{"formula": "gaseous SiMe2(tBu)", "case": "name: (tert-butyl)dimethylsilicon", "xc": "B2GP-PLYP-D3(BJ)//ωB97X-D3(BJ)", "remark": "not checked against measurements", "VIE [eV]": 7.03, "AIE [eV]": 6.02, "vertical EA [eV]": 0.30, "anion vertical electron detachment energy (VEDE) [eV]": 1.42}
{"formula": "gaseous GaH2F", "case": "name: fluorodihydridogallium", "xc": "ωB97M-V//ωB97X-D3(BJ)", "VIE [eV]": 11.77}
{"formula": "gaseous ZrCl3(acac)", "case": "name: (acetylacetonato)trichlorozirconium", "xc": "r2SCAN-D4//ωB97X-D3(BJ)", "remark": "not checked against measurements", "VIE [eV]": 9.26, "AIE [eV]": 8.98, "vertical EA [eV]": 1.36, "adiabatic electron affinity [eV]": 1.84, "anion vertical electron detachment energy (VEDE) [eV]": 2.28}
{"formula": "gaseous RhMe(CO)4", "case": "name: tetracarbonyl(methyl)rhodium", "xc": "ωB97M-V//ωB97X-D3(BJ)", "remark": "not checked against measurements", "VIE [eV]": 8.67, "AIE [eV]": 7.65}
{"formula": "gaseous RuCl2(OH)", "case": "name: dichloro(hydroxo)ruthenium", "xc": "CCSD(T)//ωB97X-D3(BJ)", "remark": "not checked against measurements; a ground state's spin is unsure", "VIE [eV]": 9.48, "AIE [eV]": 9.12, "vertical EA [eV]": 2.56, "adiabatic electron affinity [eV]": 3.12}
{"formula": "gaseous AlFI2", "case": "name: fluorodiiodoaluminium", "xc": "PBE0-D3(BJ)//ωB97X-D3(BJ)", "VIE [eV]": 9.69, "AIE [eV]": 9.60}
{"formula": "gaseous SiCl2(SMe2)", "case": "name: dichloro(dimethyl sulfide)silicon", "xc": "PBE0-D3(BJ)//ωB97X-D3(BJ)", "remark": "not checked against measurements", "VIE [eV]": 8.17, "AIE [eV]": 7.44, "adiabatic electron affinity (optimised anion fragmented but still loosely held together) [eV]": 0.77, "negative-ion vertical detachment energy (ion made up of loosely held fragments) [eV]": 1.82}
{"formula": "gaseous PbBr2", "case": "name: lead dibromide", "xc": "PBE0-D3(BJ)//ωB97X-D3(BJ)", "remark": "not checked against measurements", "VIE [eV]": 9.60, "AIE [eV]": 9.23, "vertical EA [eV]": 1.59, "adiabatic electron affinity [eV]": 1.84, "anion vertical electron detachment energy (VEDE) [eV]": 1.96}
{"formula": "gaseous YH(NHMe)2", "case": "name: hydridobis(methylamido)yttrium", "xc": "B2GP-PLYP-D3(BJ)//ωB97X-D3(BJ)", "remark": "not checked against measurements", "VIE [eV]": 8.31, "AIE [eV]": 7.65, "adiabatic electron affinity [eV]": 0.40, "anion vertical electron detachment energy (VEDE) [eV]": 0.67}
{"formula": "gaseous Al(O)H", "case": "name: hydridooxoaluminium", "xc": "ωB97M-V//ωB97X-D3(BJ)", "remark": "not checked against measurements", "VIE [eV]": 9.90, "AIE [eV]": 9.65, "adiabatic electron affinity [eV]": 0.92, "anion vertical electron detachment energy (VEDE) [eV]": 1.59}
{"formula": "gaseous SnCl2(NMe2)", "case": "name: dichloro(dimethylamido)tin", "xc": "B2GP-PLYP-D3(BJ)//ωB97X-D3(BJ)", "remark": "not checked against measurements", "VIE [eV]": 8.86, "AIE [eV]": 7.94, "vertical EA [eV]": 2.52, "adiabatic electron affinity [eV]": 3.12, "anion vertical electron detachment energy (VEDE) [eV]": 3.75}
{"formula": "gaseous Si(NEt2)", "case": "name: (diethylamido)silicon", "xc": "r2SCAN-D4//ωB97X-D3(BJ)", "remark": "not checked against measurements", "VIE [eV]": 6.47, "AIE [eV]": 6.19}